DFT results

Q: What does PBEsol give for ordered HgS0.5Se0.5 (Pmn21)?
A: The energy relative to the Pmc21 order is 1.340 meV/atom.

Q: What does PBE give for InGa2Al5N8 (P-42m) (biaxially strained by -0.5% in the (001) plane)?
A: The mean electron mass is 0.24 m_e.